Compound, Space group, Case, Theory, Bader charge of the K atom in charge state +1 [e]
Si2CN4, Aea2, interstitial K, r²SCAN, 0.85